DFT results

At the B3LYP-D4/C-PCM level, the second transition state in the aqueous cleavage of the Si-O bond of Si(OSi(OH)3)2F-OSi(OH)3 (a cluster model of SiO2) by acid hydrolysis with H3O⁺ (3 further explicit waters, etchant at 1 mol/L, associative path; at this point: H transfer) shows a Si–O distance to the leaving group of 1.848 angstrom and a magnitude of the unstable-mode frequency of 508 cm⁻¹.

At the HSE06 level, interstitial N in alpha-aluminum(III) oxide (charge +1, spin 1, about C1 symmetry, nucleus: O with 4 Al at 1.85 to 2.00 Å, 2.34 Å from the atom with the most spin) (remark: a lower, rearranged state exists; the ground state is unsure) shows a l = 1 component of the spin population in the atom's PAW sphere of 0.037 electrons.